Compound; Space group; System; Functional; Remark; Ideal hydrostatic tensile strength (first peak of the true stress) [GPa]; Engineering mean linear strain at the peak stress [%]
titanium disilicide; Fddd; C54 (axis setting b < a < c), under negative hydrostatic pressure; GGA-PBEsol; "not checked against measurements; in r2SCAN an instability sets in before the peak"; 23.1; 14